Compound  Space group  Case  Functional  Remark  Result
Ta5Ru3  P4/mmm  -  PBEsol  -  min. optical phonon freq. at Γ (imag. as negative) 61.47 cm^-1
SrHOBr  C2/m  (010) surface, 4.2 Å film  HISS  doubtful: it includes the strain energy of another functional's geometry  surface energy γ 0.33 J m⁻²
PdAu6Sn  P-6m2  aluminum on the tin site, on 1 of 6 sublattice sites  r²SCAN  -  a-axis lattice constant 5.807 angstrom; c-axis length 4.825 angstrom; average distance from the dopant site to its 12 nearest neighbors 2.852 angstrom; relative change in volume per atom -0.893 %
Ti2WIn  P4/mmm  neutral titanium antisite on the indium site, 32-atom host supercell, chemical potentials taken from the elemental phases  HSE06  doubtful: it includes the strain energy of another functional's geometry  defect formation energy 1.21 eV